First-principles data

- ordered Mg$_{0.75}$Cd$_{0.125}$Zn$_{0.125}$ (space group No. 139): PET-OMat-S (machine-learned potential) B$_{0}$ 36 GPa
- MnRh$_{2}$Al$_{3}$ (space group No. 123), +0.75% (001) biaxial strain: r2SCAN meta-GGA computed band gap 0.00 eV
- MoCu$_{3}$ (space group No. 194): HSE06 hybrid DFT ΔE$_{f}$ 0.49 eV/atom
- Cu$_{2}$CdPbS$_{2}$Te$_{2}$ (space group No. 42), P = 2 GPa: r2SCAN meta-GGA lowest Γ-point phonon frequency excluding acoustic modes (imaginary reported as negative) 44.42 cm^-1
- GeC (space group No. 187), -2% (0001) biaxial strain: GGA-PBEsol (remark: without LO-TO splitting) highest optical phonon frequency at Γ 951 cm^-1
- PdRh2Al3 (space group P-3m1): DFT-LDA (remark: doubtful: the cell and its end members may not have kept one structure) ΔE$_{mix}$ vs. Pm-3m RhAl and Pm-3m PdAl 45.36 meV atom⁻¹
- ordered Ba$_{0.5}$Ca$_{0.5}$AgSn (space group No. 44): HSE06 hybrid DFT lowest Γ-point phonon frequency excluding acoustic modes (imaginary reported as negative) 50.47 cm^-1
- NbW$_{5}$ (space group No. 164): SevenNet-l3i5 (machine-learned potential) ΔE$_{f}$ -0.05 eV/atom
- L10 IrMn (space group No. 123), +5.4% [110]/[001] shear strain: r2SCAN meta-GGA net magnetization 0.00 μB/atom
- GaAl$_{2}$BAs$_{4}$ (space group No. 156): HSE06 hybrid DFT computed band gap 0.71 eV
- In4AlSbP4 (space group Imm2): r2SCAN+D3(BJ) effective mass of electrons 0.09 m₀
- MgAgCu$_{2}$ (space group No. 123), using the MgRhCu$_{2}$ cell parameters: TM D(E) averaged from about 0.2 eV below to about 0.2 eV above E$_{F}$ 0.295 states/eV per atom, mean carrier speed at the Fermi energy 9.917 10⁵ m/s
- In$_{5}$GaAs$_{3}$P$_{3}$ (space group No. 156): GGA-PBEsol C$_{44}$ 26.86 GPa, ν (Hill average) 0.291, H$_{V}$ (empirical estimate) 4.526 GPa, longitudinal sound speed in the polycrystalline material 4.448 km/s, polycrystalline shear wave velocity 2.415 km/s, θ$_{D}$ from elastic constants 271.2 K
- LiCO$_{3}$ (space group No. 167): SevenNet-0 (machine-learned potential) ΔE$_{f}$ -1.44 eV/atom
- CsRb3AuBr3 (space group Amm2): r2SCAN meta-GGA ΔE$_{f}$ -1.63 eV/atom
- LiCd$_{2}$InTeSe$_{3}$ (space group No. 8): GGA-PBEsol (remark: doubtful) mean high-frequency relative permittivity 7.197, directionally averaged long-wavelength refractive index 2.683
- SiO$_{2}$ (space group No. 20), P = 6 GPa: DD-r2SCANH computed band gap 10.45 eV [experimental value: SiO2 (phase not stated) at ambient pressure: band gap = 9.0 eV (indirect)]
- CaMgGe (space group No. 194): SevenNet-0 (machine-learned potential) C$_{44}$ 20.96 GPa, ν (Hill average) 0.315, longitudinal sound speed in the polycrystalline material 4.596 km/s, polycrystalline shear wave velocity 2.389 km/s, θ$_{D}$ from elastic constants 278.6 K
- Ba2Rh2Si3Ge3 (space group C2), -0.75% uniaxial strain along [001]: PET-OMAD-S (machine-learned potential) lowest Γ-point phonon frequency excluding acoustic modes (imaginary reported as negative) 81.25 cm^-1
- ordered Ge$_{0.25}$Si$_{0.75}$ (space group No. 115), P = 1.5 GPa: HSE03 computed lowest direct bandgap 1.054 eV
- CuCd2GaSe4 (space group I-4), -3.6% biaxial strain in the (110) plane: HSE06 hybrid DFT lowest Γ-point phonon frequency excluding acoustic modes (imaginary reported as negative) 46.19 cm^-1
- ordered LaP$_{0.25}$As$_{0.25}$Sb$_{0.5}$ (space group No. 10), uniaxial [001] strain of -1%: TM computed band gap 0.00 eV
- Ni$_{2}$AgGa$_{2}$ (space group No. 164): PET-OMat-S (machine-learned potential) V/N 15.0 Å3/atom
- Ca$_{3}$Sb$_{2}$S$_{4}$Te$_{2}$ (space group No. 166), +0.75% (0001) biaxial strain: SCAN+rVV10 computed lowest direct bandgap 1.076 eV
- InGeS$_{3}$ (space group No. 162): BEEF-vdW ΔE$_{f}$ -0.48 eV/atom
- LaTi$_{2}$PdRh (space group No. 42): optB88-vdW (remark: doubtful: it includes the strain energy of another functional's geometry) ΔE$_{mix}$ vs. I4/mmm LaTi$_{2}$Rh$_{2}$ and I4/mmm LaTi$_{2}$Pd$_{2}$ -14.76 meV atom⁻¹
- NiAs-type MgSe, -0.75% (0001) biaxial strain: AM05 computed band gap 2.35 eV [experimental value: unstrained MgSe (zinc blende, F-43m): band gap = 4.05 eV (300 K)]
- AuGaSTe (space group No. 24): HSE06 hybrid DFT effective mass of electrons 0.07 m₀
- SrClI (space group Pnma): GW (G₀W₀@r2SCAN) computed band gap 5.82 eV
- Pt$_{2}$B (space group No. 194), +1.12% [0001]/[11-20] shear strain: r2SCAN meta-GGA average nearest-neighbor distance 2.174 Å, shortest bond length from Pt to its first coordination sphere 2.174 Å, longest Pt–X distance (X = first-shell neighbor) 2.193 Å
- CrPt$_{2}$Ni$_{2}$ (space group No. 12): GGA-PBEsol (remark: not the ground state) V/N 12.5 Å3/atom
- Ba2TlTaO6 (space group Fm-3m): r2SCAN meta-GGA V/N 15.0 Å3/atom